DFT results

- amorphous Al2O3 with 7.2 F per nm², surface Al atom (bonded to F and 2 O, and to F of the adsorbate; 1.0 Å below the adsorbate-free surface's top heavy atom) beside intact adsorbed SiF4, coverage 0.90 per nm²: PBEsol ΔSCF on r2SCAN+rVV10 geometries (remark: its lab check passed, but had no case like this; one small patch, and a learned potential made the glass; the surface is metastable, as it has a lower form; at best metastable, as a reacted form is lower; a bond of the surface opens) Al 2p3/2 chemical shift referenced to the substrate's own Al 2p3/2 line 0.31 eV